First-principles data

Tl2InScF6 (space group Fm-3m), on the lattice of Tl2InGaF6 by DFT-PBEsol → mean nearest-neighbor separation 2.269 Å, mean bond length between the Sc site and its 6 nearest neighbours 1.993 Å
Cd2HgTe3 (space group I-4m2, no. 119), under biaxial strain of -2.4% in the (001) plane by DFT-PBEsol → total energy per atom referenced to zero strain 5.412 meV atom⁻¹, ⟨σ∥⟩ (tension positive) -1.027 GPa
FePb2SbO6 (space group P4/mmm), at 4 GPa by DFT-PBE → density of electronic states g(E) within roughly 0.2 eV on either side of the Fermi level 0.238 states/eV per atom, spin polarisation near the Fermi level -54.08 %, largest atomic spin magnetic moment 3.570 μ_B
CsCl-type HfCo by MACE-MPA-0 (machine-learned potential) (remark: not the ground state) → bulk modulus K 145 GPa
manganese chloride (space group C2/m, no. 12), under +1.5% shear between [010] and [100] by DFT-r2SCAN → largest atomic spin magnetic moment 4.413 μ_B
Hg2Cd2S3Se (space group P3m1, no. 156) by mBJ → me* 0.16 m_0
CsV2F7 (space group C2/c, no. 15) by PBE+U → theoretical lowest unoccupied minus highest occupied band energy on the Brillouin-zone sampling grid (can exceed the band gap, 0 if smaller than 0.1 eV) 2.17 eV
Fe6PtPd (space group P4/mmm, no. 123) by DFT-r2SCAN → density of electronic states g(E) within roughly 0.2 eV on either side of the Fermi level 0.956 states/eV per atom, spin polarisation near the Fermi level -72.62 %, largest atomic spin magnetic moment 3.026 μ_B